Computed values

We ran hybrid DFT (HSE06) on NbRhNi2 (space group P4/mmm) and found that its electronic density of states near the Fermi level (within about 0.2 eV) is 0.215 states/eV per atom, its mean Fermi speed is 4.125 10⁵ m/s, its polycrystalline shear modulus in the Voigt-Reuss-Hill approximation is 121.2 GPa, its modulus of elasticity (Hill average) is 312.5 GPa, its second-order elastic constant C11 is 380.7 GPa and its second-order elastic constant C12 is 208.3 GPa.
When hexagonal ZnNaAs (space group P-6m2, no. 187) is calculated with WC, the electronic density of states near the Fermi level (within about 0.2 eV) is 0.025 states/eV per atom.
We ran AM05 on Mo2RhC (space group P63/mmc) and found that its electronic density of states near the Fermi level (within about 0.2 eV) is 0.739 states/eV per atom.
We ran DFT (r2SCAN) on hexagonal BiAgSr (space group P-6m2, no. 187) and found that its electronic density of states near the Fermi level (within about 0.2 eV) is 0.157 states/eV per atom and its mean Fermi speed is 3.879 10⁵ m/s.